First-principles data

Formula  Symmetry  Theory  Result
Pd2GaAl2  P-3m1  r2SCAN  Ga quadrupolar coupling constant CQ (absolute value) 49.6 MHz; highest Ga NQR frequency 24.8 MHz; Al-site Vzz -2.29 ×10²¹ V/m²; Al quadrupolar asymmetry parameter ηQ 0.00; Al quadrupolar coupling constant CQ (absolute value) 8.12 MHz; highest Al NQR frequency 2.43 MHz
Ni2PdPt  P4/mmm  r2SCAN  Pd quadrupolar coupling constant CQ (absolute value) 35.6 MHz; highest Pd NQR frequency 10.7 MHz
NiCrTeO6  P-31c  r²SCAN+U  O quadrupolar coupling constant CQ (absolute value) 5.69 MHz; highest O NQR frequency 1.51 MHz
Sr2MgPt4In3  P-4m2  r2SCAN  Mg quadrupolar coupling constant CQ (absolute value) 4.59 MHz; highest Mg NQR frequency 1.38 MHz